DFT results

- rhombohedral Ru3AlLa2 [R-3m]: PET-OMat-S (machine-learned potential) cell volume per atom 19.3 Å³ per atom
- rhombohedral PbGeCSi(11-20) slab [R3m], 3.9 Å thick layer: DFT-PBE surface energy σ 0.71 J/m2